We ran r²SCAN+rVV10 with HSE06 band edges on 1L-GaSe/1L-PtSe2 (remark: this method failed a lab check: barrier for holes) and found that its valence-band offset (PtSe2 minus GaSe) is 0.548 eV.
When PbZrO3/BaSnxTi1−xO3 (x = 0.25) on a (001) PbZrO3 substrate is calculated with a dielectric-dependent hybrid + spin-orbit coupling, the valence-band offset (PbZrO3 minus BaSn0.25Ti0.75O3) is 0.624 eV, the theoretical bandgap of PbZrO3 is 3.495 eV and the theoretical bandgap of BaSn0.25Ti0.75O3 is 3.322 eV.
When orthorhombic BeSiN2(010) on top of triclinic CaGe2O5(100) is calculated with r²SCAN+rVV10 with HSE06 band edges, the valence-band offset (BeSiN2 minus CaGe2O5) is 1.68 eV and the conduction-band offset (BeSiN2 minus CaGe2O5) is 3.51 eV.
We ran r²SCAN+rVV10 on ε-GaSe(0001) covered by cubic GaP(111)B and found that its work of separation per unit area is 0.38 J m⁻², its shortest distance across the interface is 2.54 Å and its interfacial dipole energy is 0.85 eV.
When AlAs1−xPx (x = 0.1875)/Ge on a (110) GaAs substrate is calculated with HSE06 + spin-orbit coupling, the valence-band offset (AlAs0.8125P0.1875 minus Ge) is -1.338 eV, the theoretical bandgap of AlAs0.8125P0.1875 is 1.986 eV and the theoretical bandgap of Ge is 0.711 eV.
When I41/amd HfSiO4(100) on P42/mnm TiO2(110) is calculated with r²SCAN+rVV10, the work of separation per unit area is 0.75 J m⁻², the shortest distance across the interface is 2.09 Å and the interfacial dipole energy is -0.49 eV.
We ran r²SCAN+rVV10 on monoclinic Al2O3(100) covered by cubic ZrIr3(100) and found that its shortest distance across the interface is 2.27 Å and its interfacial dipole energy is 1.56 eV.
When GaSb/In0.125Al0.4375Ga0.4375Sb on a (001) AlSb substrate is calculated with HSE06 + spin-orbit coupling, the conduction-band offset (In0.125Al0.4375Ga0.4375Sb minus GaSb) is 0.370 eV, the valence-band offset (GaSb minus In0.125Al0.4375Ga0.4375Sb) is 0.211 eV, the theoretical bandgap of GaSb is 0.466 eV and the theoretical bandgap of In0.125Al0.4375Ga0.4375Sb is 1.046 eV.
When the amorphous BaTiO3/4H-SiC insulator-semiconductor interface is calculated with dielectric-dependent PBE0 (remark: a learned potential made the glass), the theoretical energy gap of the insulator is 5.889 eV.
When an α-Co2Si(100)/γ-Ca2GeO4(100) Schottky contact is calculated with r²SCAN+rVV10 with HSE06 band edges (remark: this method failed a lab check: a barrier's change between two metals on one substrate), the φ_Bn is 1.57 eV and the φ_Bp is 3.89 eV.
When monoclinic ZnSiO3(110) covered by face-centered cubic Ac(111) is calculated with r²SCAN+rVV10 (remark: this method failed a lab check: work of separation), the work of separation per unit area is 2.30 J m⁻².
We ran r²SCAN+rVV10 on tetragonal WO3(001) covered by orthorhombic CoAsS(010) and found that its work of separation per unit area is 0.77 J m⁻², its shortest distance across the interface is 1.92 Å and its interfacial dipole energy is -0.66 eV.
When hexagonal CdSe(11-20) on top of t-ZrO2(001) is calculated with r²SCAN+rVV10 with HSE06 band edges, the valence-band offset (CdSe minus ZrO2) is 2.39 eV and the conduction-band offset (CdSe minus ZrO2) is -1.84 eV.
We ran r²SCAN+rVV10 on AgCN2H3 (2L) (remark: this method failed a lab check: normal stiffness) and found that its out-of-plane interlayer stiffness is 99.9 GPa/nm.
We ran r²SCAN+rVV10 on HfO2(010) (Pbca) covered by TaN(10-11) (P-62m) and found that its shortest distance across the interface is 2.00 Å and its interfacial dipole energy is 0.52 eV.
When cubic InP(100) covered by cubic SrHg(100) is calculated with r²SCAN+rVV10, the shortest distance across the interface is 2.87 Å and the interfacial dipole energy is -0.92 eV.
When 1L MoSSe (S side down)/Ti2CCl2 is calculated with r²SCAN+rVV10 with HSE06 band edges (remark: this method failed a lab check: a barrier's change between two contacts, against spectra), the φ_Bn is 0.348 eV and the φ_Bp is 1.599 eV.
We ran r²SCAN+rVV10 with HSE06 band edges on tetragonal CuGaS2(101) on top of cubic SrF2(110) and found that its valence-band offset (CuGaS2 minus SrF2) is 4.30 eV and its conduction-band offset (CuGaS2 minus SrF2) is -2.59 eV.
When cubic SrS(100) covered by tetragonal Nb5Se4(110) is calculated with r²SCAN+rVV10 (remark: this method failed a lab check: work of separation), the work of separation per unit area is 0.62 J m⁻².
When the Zr5Si3/Si(110) contact, with segregated Mg is calculated with r²SCAN, the interfacial energy σ is 0.75 J m⁻².
When tetragonal SnO2(100) on top of trigonal ThCu2P2(10-11) is calculated with r²SCAN+rVV10 with HSE06 band edges, the valence-band offset (SnO2 minus ThCu2P2) is -3.09 eV and the conduction-band offset (SnO2 minus ThCu2P2) is -0.59 eV.
When tetragonal BaTiO3(210) covered by tetragonal Ti5Te4(110) is calculated with r²SCAN+rVV10, the shortest distance across the interface is 1.81 Å and the interfacial dipole energy is 0.63 eV.
We ran r²SCAN+rVV10 on K(110) on Mo2C(101) (ζ-Fe2N structure) and found that its vertical distance across the interface is 2.21 Å.
We ran HSE06 + spin-orbit coupling on In0.1875Al0.625Ga0.1875As/AlAs on a (001) GaAs substrate and found that its conduction-band offset (AlAs minus In0.1875Al0.625Ga0.1875As) is -0.148 eV, its valence-band offset (In0.1875Al0.625Ga0.1875As minus AlAs) is 0.288 eV, its theoretical bandgap of In0.1875Al0.625Ga0.1875As is 1.831 eV and its theoretical bandgap of AlAs is 1.971 eV.